Simulation summary

Na2LiCoH6 in P-3m1, trigonal; HSE06; calculated minimum vertical band gap 4.287 eV
RhNiP in P4/nmm, tetragonal; MACE-MPA-0 (machine-learned potential); volume 12.1 Å³ per atom
Ba2NbIrO6 in Fm-3m; r2SCAN (remark: doubtful); m_e* 0.38 m_0
LiAgSc2Se4 in I-4, tetragonal; MACE-MPA-0 (machine-learned potential); arithmetic mean of the Voigt and Reuss shear moduli 8.46 GPa; Young's modulus (Voigt–Reuss–Hill average) 23.38 GPa; elastic stiffness coefficient c11 39.68 GPa; elastic stiffness coefficient c12 28.73 GPa; elastic stiffness coefficient c13 29.70 GPa; elastic stiffness coefficient c33 40.33 GPa